| Formula | Space group | Case | Functional | Remark | Result |
|---|---|---|---|---|---|
| rhombohedral Al5P2As2Sb | R3m | - | r2SCAN-L | - | calculated bandgap 0.58 eV |
| monoclinic CuBO2 | C2/m | - | DFT (PBEsol) | - | V/N 10.9 Å^3/atom |
| hexagonal ZrCuSn | P63mc | - | DFT (PBEsol) | - | softest optical mode frequency at q = 0 (negative if unstable) 90.78 cm^-1; phonon-limited basal-plane resistivity at room temperature 108.6 micro-ohm cm; c-axis ρ_e-ph at room temperature 21.81 micro-ohm cm; electron-phonon interaction constant lambda 0.327; electron mean free path λ (300 K) 5.946 nm |
| CdHe2TiF6 | Fm-3m | - | LDA (VWN) | doubtful | electron band mass 7.06 mₑ |
| orthorhombic VAl | Cmmm | - | N12-SX | - | DOS near E_F (about ±0.2 eV) 0.345 states/eV per atom; average electron speed at the Fermi level 5.424 10⁵ m/s |
| orthorhombic aluminum orthoniobate | Cmmm | - | HSE06 hybrid DFT | - | calculated bandgap 3.05 eV |
| rhombohedral Ca2Pt3Au | R-3m | - | r2SCAN meta-GGA | - | mass per unit volume 12.42 g/cm^3; average distance from each atom to its closest neighbor 2.884 Å; lattice constant a 5.465 Å; unit-cell parameter c 13.38 Å; average Pt-site bond length (6 nearest neighbors) 2.732 Å |
| tetragonal MgHfN2 | I41/amd | - | HSE12 | - | calculated smallest valence-to-conduction band gap at the same k-point 2.112 eV |
| monoclinic CaTl2Cl4 | C2/m | - | WC | - | calculated smallest valence-to-conduction band gap at the same k-point 3.674 eV |
| Rh3IrAl4 | P4/mmm | - | WC | - | DOS near E_F (about ±0.2 eV) 0.311 states/eV per atom |
| TiMo3 | P4/nmm | - | DFT (PBEsol) | - | V/N 15.3 Å^3/atom |
| tetragonal MgPt2Al | P4/mmm | using the MgAu2Al cell parameters | DFT-LDA | without LO-TO splitting | ω_max(Γ) 262 cm^-1 |
| stannite Cu2CdSiTe4 | - | - | r2SCAN meta-GGA | - | softest optical mode frequency at q = 0 (negative if unstable) 44.71 cm^-1 |
| trigonal Ga5AlP4As2 | P3m1 | - | DFT (PBEsol) | - | hole effective mass (harmonic mean over directions) 0.197 mₑ; Hill-averaged shear modulus G_H 46.50 GPa; Young's modulus E in the Hill approximation 115.1 GPa; stiffness matrix element C11 139.4 GPa; stiffness matrix element C12 42.85 GPa |
| rhombohedral Mg2Zn5S7 | R3m | - | DFT (PBEsol) | - | hole effective mass (harmonic mean over directions) 0.534 mₑ; Hill-averaged shear modulus G_H 27.21 GPa; Young's modulus E in the Hill approximation 72.44 GPa; stiffness matrix element C11 111.8 GPa; stiffness matrix element C12 54.92 GPa |
| monoclinic Nb6Pt3CuNi2 | C2/m | 5 GPa | DFT (PBEsol) | - | softest optical mode frequency at q = 0 (negative if unstable) 89.74 cm^-1 |